Calculated properties

r2SCAN+rVV10 gives a surface Ir atom (bonded to 9 Ir, and to C and Al of the adsorbate; 1.1 Å below the adsorbate-free surface's top heavy atom) beside reacted AlMe2Cl (split into CH3AlCl (on Ir and O) and CH3 (on O)) on Ir(111)-(2×2)-O (θ = 1/4, fcc sites) (coverage 0.98 per nm²) (remark: other products may be lower) a shortest bond length Ir-Ir of 2.72 Å, a longest bond length Ir-Ir of 2.82 Å, a bond length Ir-C (to the adsorbate) of 2.18 Å and a bond length Ir-Al (to the adsorbate) of 2.62 Å.